Computed values

[TaF₂(OH)₃(H₂O)] in water, distorted octahedral, singlet by ωB97M-V/SMD//B3LYP-D4 with no outer waters -> intrinsic atomic orbital (IAO) charge of the Ta atom 2.07 e, average intrinsic atomic orbital (IAO) charge per F ligand -0.57 e, average intrinsic atomic orbital (IAO) charge per OH ligand -0.37 e, OH2 ligand group charge from intrinsic atomic orbital analysis 0.19 e, IAO charge on the most positive H 0.444 e